MACE-MPA-0 (machine-learned potential) predicts that SrReO3 (P63mc) (remark: doubtful: it relaxed to a cell whose proportions differ from the given one's by over 8%) has an elastic stiffness constant C11 of 29.22 GPa, an elastic stiffness constant C12 of 145.7 GPa, an elastic stiffness constant C13 of 31.42 GPa, an elastic stiffness constant C33 of 213.2 GPa and an elastic stiffness constant C44 of -3.16 GPa.
MACE-MPA-0 (machine-learned potential) predicts that CaInAs (No. 194) has an elastic stiffness constant C11 of 55.15 GPa, an elastic stiffness constant C12 of 73.01 GPa, an elastic stiffness constant C13 of 26.35 GPa, an elastic stiffness constant C33 of 49.30 GPa and an elastic stiffness constant C44 of 11.31 GPa.
PET-OMat-S (machine-learned potential) gives InCd3 (No. 221) an elastic stiffness constant C11 of 41.40 GPa, an elastic stiffness constant C12 of 29.95 GPa and an elastic stiffness constant C44 of -2.36 GPa.
GGA-PBE predicts that body-centered cubic titanium (remark: doubtful: the cell is unstable against strain in DFT) has an elastic stiffness constant C11 of 90.19 GPa, an elastic stiffness constant C12 of 113.1 GPa and an elastic stiffness constant C44 of 38.90 GPa.
MACE-MPA-0 (machine-learned potential) gives bcc silver an elastic stiffness constant C11 of 76.20 GPa, an elastic stiffness constant C12 of 81.24 GPa and an elastic stiffness constant C44 of 56.65 GPa.
GGA-PBEsol gives nickel (Ni) (No. 229) (remark: doubtful: the cell is unstable against strain in DFT) an elastic stiffness constant C11 of 169.1 GPa, an elastic stiffness constant C12 of 244.2 GPa and an elastic stiffness constant C44 of 172.8 GPa.
SevenNet-l3i5 (machine-learned potential) gives Ir2ZnGa2 (I4/mmm) an elastic stiffness constant C11 of 94.04 GPa, an elastic stiffness constant C12 of 141.2 GPa, an elastic stiffness constant C13 of 140.8 GPa, an elastic stiffness constant C33 of 317.9 GPa and an elastic stiffness constant C44 of -12.09 GPa.
GGA-PBE predicts that trigonal magnesium antimonide (at the lattice parameters of Mg3Bi2) (remark: doubtful) has an elastic stiffness constant C11 of 57.08 GPa, an elastic stiffness constant C12 of 25.81 GPa, an elastic stiffness constant C13 of 12.56 GPa, an elastic stiffness constant C33 of 60.40 GPa and an elastic stiffness constant C44 of 5.93 GPa.
SevenNet-l3i5 (machine-learned potential) gives Ba2CuS3 (No. 174) an elastic stiffness constant C11 of 33.37 GPa, an elastic stiffness constant C12 of 33.35 GPa, an elastic stiffness constant C13 of 14.03 GPa, an elastic stiffness constant C33 of 37.53 GPa and an elastic stiffness constant C44 of 2.51 GPa.
GGA-PBEsol gives FeZn (Pm-3m) (remark: doubtful: the cell is unstable against strain in DFT) an elastic stiffness constant C11 of 70.19 GPa, an elastic stiffness constant C12 of 151.9 GPa and an elastic stiffness constant C44 of 120.3 GPa.
SevenNet-l3i5 (machine-learned potential) gives PtPdSi (P63/mmc) an elastic stiffness constant C11 of 176.3 GPa, an elastic stiffness constant C12 of 299.4 GPa, an elastic stiffness constant C13 of 151.8 GPa, an elastic stiffness constant C33 of 180.7 GPa and an elastic stiffness constant C44 of 17.91 GPa.
GFN1-xTB (tight binding) gives silicon carbide (SiC) (No. 187) (starting model isostructural with WC) (remark: doubtful: the cell is unstable against strain in DFT) an elastic stiffness constant C11 of 371.3 GPa, an elastic stiffness constant C12 of 104.1 GPa, an elastic stiffness constant C13 of 104.9 GPa, an elastic stiffness constant C33 of 575.8 GPa and an elastic stiffness constant C44 of -49.26 GPa.
MACE-MPA-0 (machine-learned potential) gives BaSrVSnO6 (No. 156) an elastic stiffness constant C11 of 92.21 GPa, an elastic stiffness constant C12 of 35.41 GPa, an elastic stiffness constant C13 of 18.96 GPa, an elastic stiffness constant C33 of 222.5 GPa and an elastic stiffness constant C44 of -16.89 GPa.
PET-OMat-S (machine-learned potential) gives Au3Sn (No. 225) an elastic stiffness constant C11 of 83.87 GPa, an elastic stiffness constant C12 of 98.63 GPa and an elastic stiffness constant C44 of 8.97 GPa.
PET-MAD-S 1.6 (machine-learned potential) gives BiGaN2 (P3m1) (remark: doubtful: the cell is unstable against strain in DFT) an elastic stiffness constant C11 of 234.1 GPa, an elastic stiffness constant C12 of 85.28 GPa, an elastic stiffness constant C13 of 32.00 GPa, an elastic stiffness constant C33 of 90.34 GPa and an elastic stiffness constant C44 of -14.31 GPa.
PET-OMat-S (machine-learned potential) predicts that AgCuCoSn (F-43m) has an elastic stiffness constant C11 of 111.3 GPa, an elastic stiffness constant C12 of 112.2 GPa and an elastic stiffness constant C44 of 48.40 GPa.
PET-MAD-S 1.6 (machine-learned potential) gives Ti4Ge3C (No. 215) (remark: doubtful: the cell is unstable against strain in DFT) an elastic stiffness constant C11 of 75.17 GPa, an elastic stiffness constant C12 of 81.35 GPa and an elastic stiffness constant C44 of -78.83 GPa.
EAM (force field) predicts that AgCu2Al (No. 166) has an elastic stiffness constant C11 of 136.1 GPa, an elastic stiffness constant C12 of 85.31 GPa, an elastic stiffness constant C13 of 63.61 GPa, an elastic stiffness constant C33 of 125.7 GPa and an elastic stiffness constant C44 of 2.43 GPa.
PET-OMat-S (machine-learned potential) predicts that InGa2BAs4 (No. 156) has an elastic stiffness constant C11 of 96.42 GPa, an elastic stiffness constant C12 of 43.93 GPa, an elastic stiffness constant C13 of 33.72 GPa, an elastic stiffness constant C33 of 151.6 GPa and an elastic stiffness constant C44 of -26.62 GPa.
GGA-PBEsol gives indium(III) oxide (In2O3) (No. 166) an elastic stiffness constant C11 of 159.7 GPa, an elastic stiffness constant C12 of 134.2 GPa, an elastic stiffness constant C13 of -0.76 GPa, an elastic stiffness constant C33 of 3.07 GPa and an elastic stiffness constant C44 of -3.06 GPa.
SevenNet-0+D3(BJ) (machine-learned potential) predicts that ordered AlIn0.5Ga0.5O3 (No. 187) has an elastic stiffness constant C11 of 247.9 GPa, an elastic stiffness constant C12 of 258.8 GPa, an elastic stiffness constant C13 of 92.53 GPa, an elastic stiffness constant C33 of 265.8 GPa and an elastic stiffness constant C44 of 67.68 GPa.
MACE-MPA-0 (machine-learned potential) predicts that CdPtAgGa (F-43m) has an elastic stiffness constant C11 of 83.86 GPa, an elastic stiffness constant C12 of 112.8 GPa and an elastic stiffness constant C44 of -7.89 GPa.
PET-OMat-S (machine-learned potential) gives ordered MnNi2In0.5Ga0.5 (No. 166) an elastic stiffness constant C11 of 244.3 GPa, an elastic stiffness constant C12 of 107.7 GPa, an elastic stiffness constant C13 of 84.77 GPa, an elastic stiffness constant C33 of 247.8 GPa and an elastic stiffness constant C44 of 33.14 GPa.
GGA-PBEsol predicts that GaAlNSb (P3m1) (remark: doubtful: the cell is unstable against strain in DFT) has an elastic stiffness constant C11 of 159.8 GPa, an elastic stiffness constant C12 of 85.01 GPa, an elastic stiffness constant C13 of 16.63 GPa, an elastic stiffness constant C33 of 73.97 GPa and an elastic stiffness constant C44 of -47.90 GPa.
GGA-PBE predicts that ordered Rb0.5Na1.5O (No. 164) (at the lattice parameters of RbAg3O2) has an elastic stiffness constant C11 of 11.03 GPa, an elastic stiffness constant C12 of 21.04 GPa, an elastic stiffness constant C13 of 5.93 GPa, an elastic stiffness constant C33 of -2.79 GPa and an elastic stiffness constant C44 of 4.18 GPa.
MACE-MPA-0 (machine-learned potential) gives TaPtGe (No. 129) an elastic stiffness constant C11 of 97.01 GPa, an elastic stiffness constant C12 of 116.9 GPa, an elastic stiffness constant C13 of 121.2 GPa, an elastic stiffness constant C33 of 332.8 GPa and an elastic stiffness constant C44 of -113.7 GPa.
r²SCAN predicts that WAl (P4/mmm) (remark: doubtful: the cell is unstable against strain in DFT) has an elastic stiffness constant C11 of 477.1 GPa, an elastic stiffness constant C12 of 58.48 GPa, an elastic stiffness constant C13 of 119.2 GPa, an elastic stiffness constant C33 of 327.6 GPa and an elastic stiffness constant C44 of 87.86 GPa.
SevenNet-l3i5 (machine-learned potential) gives LiAgGa2 (Fm-3m) an elastic stiffness constant C11 of 43.76 GPa, an elastic stiffness constant C12 of 49.11 GPa and an elastic stiffness constant C44 of 3.92 GPa.
EAM (force field) predicts that TiNiAl2 (Fm-3m) has an elastic stiffness constant C11 of 33.68 GPa, an elastic stiffness constant C12 of 81.32 GPa and an elastic stiffness constant C44 of 32.99 GPa.
PET-MAD-S 1.6+D3(BJ) (machine-learned potential) predicts that AlBNAs (P-6m2) (on the lattice of AlBNP) has an elastic stiffness constant C11 of 498.9 GPa, an elastic stiffness constant C12 of 228.7 GPa, an elastic stiffness constant C13 of 12.36 GPa, an elastic stiffness constant C33 of 43.21 GPa and an elastic stiffness constant C44 of -4.26 GPa.
GGA-PBEsol gives In2CuSn (No. 225) (at the lattice parameters of Ag2CuSn) an elastic stiffness constant C11 of 160.9 GPa, an elastic stiffness constant C12 of 205.6 GPa and an elastic stiffness constant C44 of 3.21 GPa.
PET-OMat-S (machine-learned potential) predicts that copper dialuminide (CuAl2) (No. 139) (at the lattice parameters of RuAl2) has an elastic stiffness constant C11 of 78.57 GPa, an elastic stiffness constant C12 of 121.4 GPa, an elastic stiffness constant C13 of 126.6 GPa, an elastic stiffness constant C33 of 107.7 GPa and an elastic stiffness constant C44 of 38.01 GPa.